{"compound": "gas-phase reaction HCl + cyclo[OSiH2OSiH2OSiH2OSiH2] → HOSiH2OSiH2OSiH2OSiH2Cl", "system": "second reactant: a molecular model of a siloxane ring of four Si; surface modeled: silica", "method": "PW6B95-D3(BJ)//ωB97X-D3(BJ)", "remark": "not checked against measurements", "molar reaction enthalpy ΔrH at T = 298 K [kJ/mol]": 4.2}
{"compound": "gas-phase addition of CH₃OH to MoO₂I₂ to form MoO(CH₃O)(OH)I₂", "method": "PBE0-D3(BJ)//ωB97X-D3(BJ)", "remark": "not checked against measurements", "molar reaction enthalpy ΔrH at T = 298 K [kJ/mol]": -35.7}
{"compound": "gas-phase reaction Hf(NiPr2)4 → HfH(NiPr2)3 + iPrN=CMe2", "method": "ωB97M(2)//PBE0-D3(BJ)", "remark": "not checked against measurements", "ΔH(298 K) of reaction [kJ/mol]": 136.3}
{"compound": "gas-phase reaction P(NEtMe)3 + H2O → P(NEtMe)2(OH) + HNEtMe", "method": "CCSD(T)//PBE0-D3(BJ)", "remark": "not checked against measurements", "ΔH(298 K) of reaction [kJ/mol]": -14.2}